Task: estimate the TASK result for an O vacancy in the interfacial region of orthorhombic HfO<sub>2</sub>(100) on amorphous Al<sub>2</sub>O<sub>3</sub> (at a depth of 3.9 Å in amorphous Al<sub>2</sub>O<sub>3</sub> from interface 2, 3-fold coordinated by Al) (remark: one site in one model; a nearby site is lower; a lower state of another sort isn't counted; includes a wider rearrangement of the stack; not converged with the cell's size; a lower structure may be missing; the same calculation in HSE06 missed its lab check).
Answer: transition level above valence band of orthorhombic HfO2 (+2/0) 3.73 eV

Q: What does HISS give for an O vacancy in the interfacial region of orthorhombic HfO<sub>2</sub>(100) on amorphous SiO<sub>2</sub> (offset 0.3 Å from interface no. 1 toward the interior of the orthorhombic HfO<sub>2</sub>) (remark: one site in one model; the same calculation in HSE06 missed its lab check)?
A: The transition level above valence band of orthorhombic HfO2 (+2/0) is 4.46 eV, the transition level above valence band of orthorhombic HfO2 (0/-1) is 5.74 eV and the transition level above valence band of orthorhombic HfO2 (-1/-2) is 5.87 eV.